Computed values

formula & system & theory & remark & distance between C and Si at the transition state, the shorter of two bonds the reaction forms [Å] & TS bond distance C-Si, longer of the two bonds formed in the reaction [Å] & lower bound on the magnitude of the imaginary frequency at the transition state [cm-1] \\
\hline
otherwise H-covered 3C-SiC(001)-2×1 & reaction C2H2(g) → C2H2* (addition to dangling bonds; one C atom bonds to each site) at the two atoms of one dimer (bare Si and bare Si), 1.52 nm² slab cell & r2SCAN+rVV10 & the saddle may be that of another motion & 1.87 & 4.29 & 59 \\
bare Si(001)-2×1 surface & reaction C2H4(g) → C2H4* (addition to dangling bonds; one C atom bonds to each site) at neighbouring atoms of two dimers in one row (bare Si and bare Si), 2.36 nm² slab cell & r2SCAN+rVV10 & - & 2.14 & 3.32 & 91 \\